Calculated properties

pyrochlore Ir₂Gd₂O₇, neutral native oxygen interstitial (Oᵢ), 44-atom supercell / DFT-HSE06 (remark: doubtful: the cells may be in different spin or electronic states, so their differences needn't come from the stated change) / DOS near EF (about ±0.4 eV): 0.047 states/eV per atom / spin polarisation of the electronic states near the Fermi level: -60.00 % / net magnetic moment of the simulation cell (spin only): 60 μB
NaLa2NbO6 [R3], Ce substituting for La (site 2 of 2), 1 in 6 / HSE12 (remark: doubtful) / theoretical widest band gap in the vicinity of the Fermi level: 4.254 eV
Ru₂NbTi [P4/mmm] / r2SCAN+D3(BJ)-ATM+SOC (remark: doubtful: it includes the strain energy of another functional's geometry) / formation energy from the elements: -0.5 eV/atom
benitoite-type BaSi₄O₉, hydrogen at the oxygen position (H_O) (3-fold site), substitution level 1/18 / SevenNet-l3i5 (machine-learned potential) / substitution energy E_sub: 5.5 eV
(010) Pd₄InSb₃ surface [Imm2], 11.2 Å thick film / DFT-HSE06 / DOS near EF (about ±0.2 eV): 0.478 states/eV per atom
B₆P₅Sb [Cm] / DFT-PBEsol / theoretical widest band gap in the vicinity of the Fermi level: 0.422 eV / theoretical gap between the highest occupied and lowest unoccupied levels: 0.422 eV
Zn₃Zr₃N [Fd3̄m], phosphorus at the nitrogen position (P_N), substitution level 1/4 / DFT-r2SCAN (remark: doubtful: the average over energy may be far from the value at the Fermi level itself, and can even change the other way) / DOS near EF (about ±0.4 eV): 0.587 states/eV per atom
V₄Bi₂GaAlO₁₆ [P1] / vdW-DF3-opt1 (remark: doubtful: it includes the strain energy of another functional's geometry) / formation energy referenced to the P1̄ phases of GaBiV₂O₈ and AlBiV₂O₈: 0.468 meV atom⁻¹